First-principles data

Si5C (#156), +1.6% biaxial strain in the (0001) plane / GFN1-xTB (tight binding) / E(ε) − E(0) 4.821 meV atom⁻¹ / mean in-plane stress σ_∥ (positive = tensile) 2.734 GPa
BeZn4Se3Te2 (#44), -1.5% uniaxial strain along [010], other dimensions held / r²SCAN / E(ε) − E(0) 1.866 meV atom⁻¹ / tension-positive uniaxial stress -1.699 GPa
FrKI2 (#166), -1.5% biaxial strain in the (0001) plane / GGA-PBEsol / E(ε) − E(0) 0.821 meV atom⁻¹ / mean in-plane stress σ_∥ (positive = tensile) -0.178 GPa
Cs2GeP2 (#72), -1.2% biaxial strain in the (100) plane / PBEsol+D3 / E(ε) − E(0) 1.659 meV atom⁻¹ / mean in-plane stress σ_∥ (positive = tensile) -0.713 GPa
HfZrS4 (P2/m), -3% uniaxial strain along [010] / SevenNet-0+D3(BJ) (machine-learned potential) / E(ε) − E(0) 6.933 meV atom⁻¹ / tension-positive uniaxial stress -3.452 GPa
In4PAsSb2 (#25), +1% biaxial strain in the (001) plane, other dimensions held / optPBE-vdW / E(ε) − E(0) 1.863 meV atom⁻¹ / mean in-plane stress σ_∥ (positive = tensile) 0.905 GPa
ZrMo2O8 (Pmn21), -1% uniaxial strain along [010] / PET-OMAD-S (machine-learned potential) / E(ε) − E(0) 0.221 meV atom⁻¹ / tension-positive uniaxial stress -0.406 GPa
SnGe2Si5 (#25), -3.6% biaxial strain in the (100) plane, other dimensions held / GGA-PBEsol / E(ε) − E(0) 37.01 meV atom⁻¹ / mean in-plane stress σ_∥ (positive = tensile) -7.657 GPa
In3AlP3As (#38), -1.2% biaxial strain in the (010) plane / r²SCAN / E(ε) − E(0) 3.165 meV atom⁻¹ / mean in-plane stress σ_∥ (positive = tensile) -1.705 GPa
Pb3Sn2S2Se3 (#160), -1% biaxial strain in the (11-20) plane / SevenNet-0 (machine-learned potential) / E(ε) − E(0) 0.964 meV atom⁻¹ / mean in-plane stress σ_∥ (positive = tensile) -0.761 GPa
Pd2In3 (#164), +1% uniaxial strain along [11-20] / PET-OMat-S (machine-learned potential) / E(ε) − E(0) 0.491 meV atom⁻¹ / tension-positive uniaxial stress 0.765 GPa
HfZrPtSe6 (#156), +1% biaxial strain in the (0001) plane, other dimensions held / rev-vdW-DF2 / E(ε) − E(0) 2.289 meV atom⁻¹ / mean in-plane stress σ_∥ (positive = tensile) 1.508 GPa
Ag2AsS3 (#44), -4.5% biaxial strain in the (100) plane, other dimensions held / PET-OMat-S (machine-learned potential) / E(ε) − E(0) 28.85 meV atom⁻¹ / mean in-plane stress σ_∥ (positive = tensile) -4.876 GPa
Ca4SeTe3 (Cmmm), +3% uniaxial strain along [010] / SevenNet-l3i5 (machine-learned potential) / E(ε) − E(0) 5.228 meV atom⁻¹ / tension-positive uniaxial stress 1.702 GPa
Pd3Au (I4/mmm), -0.75% biaxial strain in the (100) plane / PET-OMat-S (machine-learned potential) / E(ε) − E(0) 0.492 meV atom⁻¹ / mean in-plane stress σ_∥ (positive = tensile) -0.671 GPa
GaAl3As3Sb (#156), +2.4% biaxial strain in the (0001) plane, other dimensions held / PET-MAD-S 1.6 (machine-learned potential) / E(ε) − E(0) 12.94 meV atom⁻¹ / mean in-plane stress σ_∥ (positive = tensile) 3.367 GPa